Computed values

Ta3CdP2S2 (space group #189) / r2SCAN / energy of formation -0.99 eV per atom
yttrium(III) sulfide (Y2S3) (space group #70) / r2SCANh / energy of formation -2.44 eV per atom [experimental value: Y2S3 (P21/m): formation enthalpy -1180 kJ/mol (298 K)]
LiHfNiAl (space group F-43m) / r2SCAN / energy of formation -0.50 eV per atom
cerium magnesium zirconium nitride Ce2MgZr5N10 (space group #8) / r2SCAN / energy of formation -1.72 eV per atom
silver gold vanadium oxide AgAu2V3O12 (space group #15) / r2SCAN / energy of formation -1.45 eV per atom
intermetallic Ru13Ir14 (space group #225) / r2SCAN / energy of formation -0.01 eV per atom
copper tantalum oxide CuTaO3 (space group #167) / r2SCAN+U+rVV10 / energy of formation -2.35 eV per atom
KCa2Mo2O8(OH)·H2O (space group #8) / HSE06 / energy of formation -2.14 eV per atom
copper scandium oxide CuSc15O24 (space group #148) / r2SCAN / energy of formation -3.65 eV per atom
yttrium copper antimonide Y3Cu3Sb4 (space group #220) / r2SCAN+rVV10 / energy of formation -0.85 eV per atom
La2NiCu2 (space group C2/m) / r2SCAN / energy of formation -0.22 eV per atom
magnesium tantalum oxide Mg4Ta2O9 (space group #1) / r2SCAN / energy of formation -3.06 eV per atom
intermetallic NiCuBi6 (space group #31) / r2SCAN / energy of formation 0.09 eV per atom
Hf6Be2PbSi4Te2 (space group #65) / r2SCAN+rVV10 / energy of formation -0.73 eV per atom
Ti2GeO6 (space group #141) / HSE06 / energy of formation -2.67 eV per atom
intermetallic IrPd12Pt12Cu7 (space group #123) / r2SCAN / energy of formation -0.08 eV per atom